Calculated properties

| crystal | space group | case | functional | remark | result |
|---|---|---|---|---|---|
| HfIr5Sn4 | P4/mmm, #123 | - | HSE06 | - | computed band gap 0.0 eV |
| Ge3Si2C | P3m1, #156 | at 2 GPa | PBEsol | - | computed band gap 0.0 eV |
| Mo2SSe3 | P1, #1 | - | HSE06 | doubtful: it includes the strain energy of another functional's geometry | energy relative to the Pm order 17.78 meV/atom |
| SrMgAg2In2 | P-3m1, #164 | +1% biaxial strain in the (0001) plane | r2SCAN+SOC | - | density of states within about 0.2 eV of the Fermi level 0.399 states/eV per atom; mean in-plane stress, positive in tension 1.399 GPa |
| YC12 | Fm-3m, #225 | on the lattice of YB12 | PBEsol | - | density of states within about 0.4 eV of the Fermi level 0.349 states/eV per atom |
| In2B4P3Sb3 | P3m1, #156 | - | HSE06 | - | density of states within about 0.4 eV of the Fermi level 0.136 states/eV per atom |
| Sc2MnZrO6 | R3, #146 | - | r2SCANh | - | computed band gap 3.8 eV |
| beta-PdCu | - | - | HSE06 | - | density of states within about 0.2 eV of the Fermi level 0.207 states/eV per atom; mean Fermi velocity 9.843 10⁵ m/s |
| Hf5AlC2 | P-6m2, #187 | - | r2SCAN | - | density 11.44 g/cm³; mean distance to the nearest neighbour 2.468 Å; lattice constant a 3.248 Å; lattice constant c 14.99 Å; mean distance from the Hf site to its first shell of neighbours 2.745 Å |
| LaPtSbO6 | P312, #149 | - | PBEsol | - | formation energy -1.8 eV per atom |
| CaGe4O9 | C2, #5 | - | TPSS | - | computed smallest direct gap 3.478 eV |
| LaCuO3 | Pm-3m | - | r2SCAN | - | lattice constant a 3.843 Å; density 7.329 g/cm³; mean distance to the nearest neighbour 2.081 Å |